{"compound": "trigonal Mo3 S3 Se5 W1", "space_group": "P3m1", "system": "neutral missing S atom (site 3 of 3), 36 atoms/cell", "method": "rev-vdW-DF2", "computed energy of the lowest unoccupied state relative to the highest occupied state [eV]": 0.078}
{"compound": "cubic elemental silicon", "space_group": "Ia-3", "system": "substitutional H dopant, substituted fraction x = 1/32", "method": "RPBE", "computed energy of the lowest unoccupied state relative to the highest occupied state [eV]": 0.000}
{"compound": "trigonal Si3 Sn1", "space_group": "P3m1", "system": "neutral missing Sn atom, 36 atoms/cell", "method": "DFT (PBE)", "computed energy of the lowest unoccupied state relative to the highest occupied state [eV]": 0.000}
{"compound": "monoclinic Bi1 Sb3 Se3 Te3", "space_group": "Cm", "system": "neutral Se self-interstitial, 30 atoms/cell", "method": "PBE+D3(BJ)", "computed energy of the lowest unoccupied state relative to the highest occupied state [eV]": 0.133}
{"compound": "Ga2Al2SbPAs2", "space_group": "Fmm2", "system": "neutral Ga vacancy, 32-atom cell", "method": "HSE06 hybrid DFT", "computed energy of the lowest unoccupied state relative to the highest occupied state [eV]": 0.000}
{"compound": "rhombohedral Co3 Ir1 Si4", "space_group": "R3", "system": "neutral missing Co atom, 32 atoms/cell", "method": "rSCAN", "computed energy of the lowest unoccupied state relative to the highest occupied state [eV]": 0.000}
{"compound": "tetragonal Pb1 Sn4 Te5", "space_group": "I4/mmm", "method": "WC", "computed energy of the lowest unoccupied state relative to the highest occupied state [eV]": 0.097}
{"compound": "monoclinic Se1 Te1", "space_group": "C2", "system": "Bi-for-Te substitution (site 1 of 2), 16.7% Bi substitution", "method": "DFT-LDA", "computed energy of the lowest unoccupied state relative to the highest occupied state [eV]": 0.000}
{"compound": "trigonal Ge1 Se1 Sn2 Te2", "space_group": "P3m1", "system": "In-for-Sn substitution (next to 6 Te), 25% In substitution", "method": "DFT (PBEsol)", "computed energy of the lowest unoccupied state relative to the highest occupied state [eV]": 0.000}
{"compound": "monoclinic Hg4 Te5 Zn1", "space_group": "Cm", "system": "Sb-for-Te substitution (site 5 of 5), substituted fraction x = 1/15", "method": "r2SCAN+rVV10", "computed energy of the lowest unoccupied state relative to the highest occupied state [eV]": 0.000}
{"compound": "HgZnSTe", "space_group": "P3m1", "system": "Ag substituting for Hg (next to 4 S), 1 in 8", "method": "DFT (PBE)", "computed energy of the lowest unoccupied state relative to the highest occupied state [eV]": 0.000}
{"compound": "cubic iridium monosilicide", "space_group": "P2_13", "method": "DFT (PBEsol)", "computed energy of the lowest unoccupied state relative to the highest occupied state [eV]": 0.000}
{"compound": "trigonal Ga8 S1 Se3 Te4", "space_group": "P3m1", "system": "neutral S on the Te site (site 3 of 4), 48 atoms/cell", "method": "PBE+D3(BJ)", "computed energy of the lowest unoccupied state relative to the highest occupied state [eV]": 0.176}
{"compound": "trigonal Ge1 Sn1", "space_group": "P3m1", "method": "DFT (PBEsol)", "computed energy of the lowest unoccupied state relative to the highest occupied state [eV]": 0.000}
{"compound": "Ga4AlAs5", "space_group": "R3m", "system": "neutral Ga vacancy (site 1 of 4), 30-atom cell", "method": "DFT (PBE)", "computed energy of the lowest unoccupied state relative to the highest occupied state [eV]": 0.000}
{"compound": "tetragonal bismuth oxyselenide", "space_group": "I4/mmm", "system": "Sb-for-Se substitution, substituted fraction x = 1/5", "method": "WC", "remark": "doubtful: the moment doesn't fit the electron count, so bands are partly filled on this k-mesh", "computed energy of the lowest unoccupied state relative to the highest occupied state [eV]": 0.000}
{"compound": "GaAlNP", "space_group": "R3m", "system": "Mg substituting for Ga, 14.3% Mg", "method": "HSE06 hybrid DFT", "computed energy of the lowest unoccupied state relative to the highest occupied state [eV]": 0.000}
{"compound": "Y2Sc3N5", "space_group": "C2/m", "method": "TPSS", "computed energy of the lowest unoccupied state relative to the highest occupied state [eV]": 0.078}
{"compound": "InGaAlSb3", "space_group": "Pmm2", "system": "Te substituting for Sb (site 4 of 6), 1 in 12", "method": "DFT (PBEsol)", "computed energy of the lowest unoccupied state relative to the highest occupied state [eV]": 0.000}
{"compound": "triclinic Ge3 Si2 Sn1", "space_group": "P1", "system": "Ga-for-Sn substitution (site 2 of 2), substituted fraction x = 1/4", "method": "DFT (PBEsol)", "computed energy of the lowest unoccupied state relative to the highest occupied state [eV]": 0.000}
{"compound": "GeSi2", "space_group": "C2/m", "system": "neutral Ge vacancy, 36-atom cell", "method": "DFT (PBE)", "computed energy of the lowest unoccupied state relative to the highest occupied state [eV]": 0.000}
{"compound": "rhombohedral Al6 C3 N2", "space_group": "R-3m", "system": "neutral missing N atom, 33 atoms/cell", "method": "HSE06 hybrid DFT", "computed energy of the lowest unoccupied state relative to the highest occupied state [eV]": 0.000, "max. atomic spin moment ms [μB]": 0.035}
{"compound": "CaSbAsO6", "space_group": "P312", "system": "neutral Ca interstitial, 27-atom cell", "method": "HSE06@PBE", "computed energy of the lowest unoccupied state relative to the highest occupied state [eV]": 2.608}
{"compound": "tetragonal Re1 S1 Te1", "space_group": "I-4m2", "system": "neutral missing Re atom, 24 atoms/cell", "method": "DFT-LDA", "computed energy of the lowest unoccupied state relative to the highest occupied state [eV]": 0.000}
{"compound": "trigonal S6 Sn1 Ti2", "space_group": "P-3m1", "system": "Bi-for-S substitution (site 1 of 3), 4.17% Bi substitution", "method": "PBE0", "remark": "doubtful: the step to a band edge, which was taken from another method's bands, may not hold here", "computed energy of the lowest unoccupied state relative to the highest occupied state [eV]": 0.000}
{"compound": "trigonal Mo1 S3 Te1 W1", "space_group": "P3m1", "system": "neutral missing W atom, 24 atoms/cell", "method": "rev-vdW-DF2", "computed energy of the lowest unoccupied state relative to the highest occupied state [eV]": 0.000}
{"compound": "monoclinic Ge1 Se1 Sn4 Te4", "space_group": "Cm", "system": "neutral Se on the Sn site (site 3 of 4), 30 atoms/cell", "method": "DFT (PBEsol)", "computed energy of the lowest unoccupied state relative to the highest occupied state [eV]": 0.000}
{"compound": "hexagonal tungsten silicide", "system": "Sb-for-Si substitution, 16.7% Sb substitution", "method": "DFT-LDA", "computed energy of the lowest unoccupied state relative to the highest occupied state [eV]": 0.000}
{"compound": "CuAu-type copper indium selenide", "system": "neutral Cu self-interstitial, 32 atoms/cell", "method": "DFT (PBEsol)", "computed energy of the lowest unoccupied state relative to the highest occupied state [eV]": 0.000}
{"compound": "Ga4PN3", "space_group": "P-43m", "system": "S substituting for P, 1 in 4", "method": "DFT (PBE)", "computed energy of the lowest unoccupied state relative to the highest occupied state [eV]": 0.000}
{"compound": "PtPdSe4", "space_group": "P21/c", "method": "revTPSS", "computed energy of the lowest unoccupied state relative to the highest occupied state [eV]": 0.090}
{"compound": "zinc-blende gallium(III) arsenide", "space_group": "F-43m", "system": "neutral As on the Ga site, 54 atoms/cell", "method": "revPBE+D3", "computed energy of the lowest unoccupied state relative to the highest occupied state [eV]": 0.000}